First-principles data

Within HSE06 on r2SCAN geometries, an O atom (bonded to 2 In and 1 Zn; 3.81 Å from the defect) at an O vacancy holding one H (charge -1; as H on metal; the missing O was bonded to 2 In, 1 Ga and 1 Zn; nearest metals Zn at 1.8 Å, Ga at 1.9 Å, In at 2.0 Å, In at 2.6 Å and In at 3.8 Å) in InGaZnO4 in a low-density amorphous state at 5.24 g/cm³ (remark: such values missed their lab check; a learned potential made the glass; it may ionize in a larger cell; metals trap two of the electrons, and in HSE06 such forms are almost never as stable as charge +1) is found to have a quadrupole coupling C_Q of ¹⁷O of 5.27 MHz.